Crystal & Symmetry & System & Theory & Remark & Result \\
\hline
monoclinic ZrO2 & - & indium at the zirconium position, charge +1, spin 1, about C1 symmetry, nucleus: Zr with 7 O at 2.08 to 2.21 Å, 3.75 Å from the atom with the most spin & PBEsol on HSE06 geometries & a lower, rearranged state exists; the isotropic part lacks core polarization & axial hyperfine parameter b of ⁹¹Zr (defined by A∥ = a + 2b) -0.21 MHz \\
a shorted capacitor of polar (Pca21) ZrO2 (001) between Mo-ended MoN(0001) electrodes & - & 8 cation planes thick, NiAs-type MoN strained to fit the film, abrupt single-domain model, polarization counted from cubic fluorite & PBEsol in Quantum ESPRESSO on r2SCAN+rVV10 geometries & the same calculation in HSE06 missed its lab check; the electrode is strained by up to 7.6% & Schottky barrier for electrons Φ_Bn (P away from the contact) 0.88 eV; electron SBH at the interface on the head side of the polarization vector 1.76 eV; hole barrier height for polarization directed away from the interface 2.97 eV; hole SBH at the interface on the head side of the polarization vector 2.09 eV \\
(0001) face of β-Si3N4 bearing 6.0 NH2 and 6.0 NH per 100 Å² & - & reaction N-H* + [Cu(iPr-amd)]2 → N-Cu2(iPr-amd)* + HiPr-amd (first ligand exchange; iPr-amd = N,N'-diisopropylacetamidinato), cell area 1.50 nm² & HSE06-D3(BJ)//r2SCAN+rVV10 & r2SCAN+rVV10 missed its lab check on barriers & overall barrier height including desorption, max(E_j − E_i) over all states i and later states j 1.64 eV \\
Si–Ge bond cleavage in Si(GeH3)(OH)2-GeH3 (a cluster model of SiGe) by HF in aqueous solution & - & 2 additional explicit water molecules, 1 M etchant, associative mechanism & LC-ωPBE-D3(BJ)/SMD//B3LYP-D4 & this method missed its lab check & Gibbs free energy of association of the separated reactants into the reactant complex at 25 °C 21.2 kJ/mol; ΔG_TS1 vs. isolated reactants (Si–F bond making plus 2 H transfers, T = 25 °C) 65.0 kJ/mol; relative Gibbs energy of intermediate 1 (adduct, 25 °C, separated reactants = 0) 58.2 kJ/mol; Gibbs energy of the Si–Ge cleavage transition state (TS2) at 25 °C measured from the reactants at infinite separation 86.8 kJ/mol; Gibbs free energy change at 25 °C from the separated reactants to the second intermediate, with the bond broken and a new group bonded to the central atom 79.6 kJ/mol; Gibbs free energy change from the separated reactants to the product complex at 25 °C -86.7 kJ/mol \\
otherwise clean Ge(001)-2×1 & - & reaction NH2* → NH* + H* (decomposition of an adsorbed fragment; the group's H moves to a surface Ge atom that is two bonds from its site, and its N atom bonds to a surface Ge atom that is bonded to its site) at neighbouring atoms of two dimers in one row (Ge-NH2 and Ge-H), 2.56 nm² cell & r2SCAN+rVV10 & not checked against measurements; a state with two lone dangling bonds may have a lower, spin-polarized form; its electronic state is in doubt & Δ_rE 0.82 eV \\
a-GaZnO (Ga:Zn = 2:1) & - & Ga atom (bonded to 5 O; to 4 O without the defect; 2.65 Å from the defect) at interstitial H (charge -1; as a hydroxyl; nearest metals Ga at 2.4 Å, Ga at 2.4 Å, Ga at 2.6 Å, Ga at 2.9 Å and Ga at 3.0 Å) & r2SCAN & not checked against measurements; a learned potential made the glass; metals trap two of the electrons; includes a lasting rearrangement of the glass; without the cell's charged background, about 0.2 eV higher per unit of positive charge; with the core hole its sign may differ & initial-state Ga 1s core-level binding energy shift relative to the Ga average in the defect-free film 0.03 eV; initial-state Ga 1s core-level binding energy shift relative to the same atom in the defect-free structure -0.58 eV \\
amorphous Si2N2O surface with NH2, OH and NH densities of 1.7, 3.4 and 3.4 nm⁻², respectively & - & C atom (bonded to 3 H and N; one of 8 alike) of intact adsorbed Hf(NMe2)4, adsorbate coverage of 0.85 per nm² & r2SCAN ΔSCF on r2SCAN+rVV10 geometries & its lab check passed, but had no case like this; one small patch, and a learned potential made the glass; the surface is metastable, as it has a lower form & binding energy E_b of the carbon 1s level with respect to the vacuum level of the surface without adsorbates (calibrated to one measured line) 290.51 eV \\
amorphous InGaZnO4 of low density (5.53 g/cm³) & - & O atom (bonded to 1 In and 2 Ga; 3.71 Å from the defect) at interstitial H (charge +1; as a hydroxyl; nearest metals In at 2.5 Å, In at 2.6 Å, Ga at 2.9 Å, In at 3.2 Å and In at 3.5 Å) & LAK on r2SCAN geometries & such values missed their lab check; a learned potential made the glass; the sign means little, as η is near 1 & ¹⁷O quadrupole coupling constant (C_Q) 4.77 MHz \\
clean GaN(000-1)-(2×2) surface with Ga adatoms & - & reaction Zn(C2H5)2(g) → ZnC2H5* + C2H5* (dissociative adsorption; ZnC2H5 goes to the N rest atom and C2H5 to the Ga adatom) at an adatom and the nearest rest atom (bare Ga and bare N), 1.05 nm² supercell & r2SCAN+rVV10 & not checked against measurements & reaction energy with the separated reactants as the zero of energy, to the product -3.73 eV \\
Al(hfac)I2 adsorbed on Al/Cu-terminated η2-CuAl(001) (axes b < c < a) & - & hfac: hexafluoroacetylacetonate & rev-vdW-DF2 & - & ΔE_ZPE upon adsorption -0.05 eV; Bader charge on the adsorbate (net) -1.84 e; ΔΦ (after minus before adsorption) at one adsorbate per 1.48 nm² 0.42 eV; largest harmonic frequency of the adsorbed species 3098 cm-1 \\
interstitial O near the interface of amorphous Al2O3 on β-Ga2O3(-201) & - & 0.7 Å into the β-Ga2O3 from interface 1, bonded to 3 Ga at charge +1, bonded to 3 Ga at charge -2 & TASK & one site in one model; the defect moves or rebonds away from this site; not converged with the cell's size; its depth differs with its charge; the same calculation in HSE06 missed its lab check & (0/-2) charge transition level above the VBM of β-Ga2O3 2.36 eV \\
amorphous In-Ga-Zn oxide (In:Ga:Zn = 1:4:1) & - & In atom (neighbours O at 2.14, 2.14, 2.20, 2.22 and 2.31 Å; nearest metal Zn at 3.06 Å; 2.12 Å from the defect) at an O vacancy with one H 4.3 Å away (charge 0; as H on metal; the missing O was bonded to 3 Ga; the metals nearest to the vacant site are Ga at 1.7 Å, Zn at 2.0 Å, In at 2.1 Å, Ga at 3.1 Å and Zn at 3.4 Å) & r2SCAN & a learned potential made the glass; this form is never the stable one in HSE06 & s-projected atomic spin population (PAW sphere) 0.031 electrons; p-projected spin density integrated over the atomic PAW sphere 0.030 electrons; atomic d spin population ρ_d within the PAW radius 0.011 electrons \\
SiH2CH3* → SiHCH3* + H* on the Ni/Si-terminated NiSi(010) surface (lattice parameters b < a < c) & - & - & harmonic transition-state theory on rev-vdW-DF2 & this method missed its lab check on barriers; the path may not begin at the reactant's pose; no saddle, as the path falls straight to the products & log10 of the reverse reaction rate per site in s⁻¹ at unit coverages and 300 °C 7.8 \\
amorphous multicomponent oxide with In, Ga and Zn cations in a mole ratio of 2:3:1 & - & Zn atom (bonded to 3 O; to 4 O without the defect; 3.59 Å from the defect) at interstitial H (charge -1; as a hydroxyl; nearest metals Ga at 2.3 Å, In at 2.7 Å, In at 2.8 Å, In at 3.1 Å and Ga at 3.2 Å) & LAK on r2SCAN geometries & such values missed their lab check; a learned potential made the glass; it may ionize in a larger cell; metals trap two of the electrons, and in HSE06 such forms are almost never as stable as charge +1 & QCC C_Q for Zn-67 52.4 MHz \\
polar orthorhombic (Pca21) ZrO2 with Y on 12.5% of the cation sites and compensating vacancies on 3.12% of the O sites & - & clamped to the polar phase's (001) plane at +2% biaxial strain, in its own lowest orientation, one quasi-random Zr28Y4O62 cell & r2SCAN+rVV10 & - & ECN of Y 6.8; mean bond length at Y sites 2.311 Å; ECN of Zr 6.4; mean bond length at Zr sites 2.144 Å; ECN of O 3.3; mean bond length at O sites 2.156 Å \\
tetragonal CuAl2 intermetallic & I4/mcm, No. 140 & Ru_Cu-N_i pair, theta phase, supercell of 96 atoms when defect-free & PBEsol on rescaled r2SCAN geometries & not checked against measurements; only an order of magnitude, with no vibrational entropy & base-10 logarithm of the mass-action constant for pair formation at 100 °C (dilute solution, concentrations per host atom) 2.7; base-10 logarithm of the mass-action constant for pair formation at 400 °C (dilute solution, concentrations per host atom) 2.2 \\
cubic TaC (tantalum carbide) & Fm-3m, No. 225 & iodine at an interstitial site, I_C plus the kicked-out C atom, p_I2 = 1 bar, competing compounds not considered & r2SCAN & not checked against measurements; the small cell strains the interstitial, raising its energy & log₁₀ solubility of I (I/host atomic ratio) at 100 °C -197.1; log₁₀ solubility of I (I/host atomic ratio) at 400 °C -111.3; log₁₀ solubility of I (I/host atomic ratio) at 800 °C -71.5 \\
first transition state in the aqueous oxidation of the Si-Si bond of Si(NH2)3-SiH3 (a cluster model of silicon-rich nitride) by peracetic acid & - & 3 further explicit waters, etchant at 1 mol/L, multistep oxidation; at this point: Si-O forms & B3LYP-D4/C-PCM & - & internuclear distance of the scissile Si–Si bond to the leaving group 2.341 Å; magnitude of the imaginary wavenumber 87 cm-1; length of the partially formed Si-O bond 2.364 Å; angle between the forming bond and the leaving-group bond 83 deg \\
tetragonal Ta & P4_2/mnm, No. 136 & interstitial rhodium diffusion & RPBE on r2SCAN geometries & the same calculation in r2SCAN missed its lab check & highest saddle-point energy relative to the substitutional solute 4.20 eV \\
cubic NiAl intermetallic & Pm-3m, No. 221 & Ga randomly substituted for Al, 50% of Al sites, equivalent to 25.0 per 100 total lattice sites, no thermal vibrations, isotropic average & PBEsol + Kubo-Greenwood & may be somewhat high, as the method gives the perfect crystal a resistivity too & residual resistivity ρ_0 1.7 micro-ohm cm; residual resistivity per unit defect concentration 0.068 μΩ cm per % of sites \\
pristine monoclinic WO3(001) slab after adding 1.8 HF per nm² as adsorbate & - & removal of one surface atom as H2O(g), 1.08 nm² supercell & rev-vdW-DF2//r2SCAN+rVV10 & not checked against measurements; an upper bound & lowest-energy removal cost among the sites examined, any ligands taken off the surface 1.22 eV \\
4H-SiC & P63mc & Cl on C's site next to Ti on Si's site, 4H polytype, charge +2, spin 1/2, on the quasi-cubic site of C and the quasi-cubic site of Si, about Cs symmetry, nucleus: Ti with 4 C at 1.96 to 2.34 Å, 1 Cl at 2.42 Å and 1 Si at 2.62 Å, part of the defect and with the most spin & r2SCAN on HSE06 geometries & not checked against measurements & C_Q(⁴⁷Ti) 52.7 MHz \\
tetragonal Os2Al3 intermetallic & I4/mmm, No. 139 & free-standing (110) nanofilm (thickness 1.1 nm), at 300 K, for charge transport in the [1-1-1] direction in a slab of 5 atomic planes & PBEsol + non-self-consistent spin-orbit coupling on rescaled r2SCAN geometries & not checked against measurements & ballistic Landauer conductance per width 5.37 G₀/nm; specific ballistic conductance G_b/A 0.379 ×10¹⁵ S/m²; bulk-normalized ballistic conductance per area 1.32; conductivity normalised by its bulk value at the same constant τ 0.787 \\
the reaction Rh(CH2CHCH2)(CO)2* → Rh(CH2CHCH2)(CO)* + CO* on Rh(211) precovered with 11.2 H per nm² & - & 1.07 nm² cell & harmonic transition-state theory on r2SCAN+rVV10//rev-vdW-DF2 & the same calculation in rev-vdW-DF2 missed its lab check on clean surfaces' barriers; the slab's lower magnetic state isn't used; may be too fast, as any rise to the separated fragments isn't counted & log10(k_f/s⁻¹) at 200 °C 10.8; log10(k_f/s⁻¹) at 300 °C 11.1; log10(k_f/s⁻¹) at 400 °C 11.4; common logarithm of the reaction probability per surface collision from the gas phase at 300 °C, layer blocking not included 0.0 \\